Calculated properties

Formula & Symmetry & Functional & Unscreened plasma energy of free electrons [eV] & Least unscreened plasma energy over polarisations [eV] & Plasmonic quality −ε1/ε2 at 633 nm & Sunlight absorbed by an opaque piece [%] & Daylight through a 10 nm film [%] & Width of hyperbolic range [eV] \\
\hline
YNi3AuB & P6/mmm & DFT-r2SCAN & 4.11 & 3.67 & 0.31 & 39 & 28 & 0.00 \\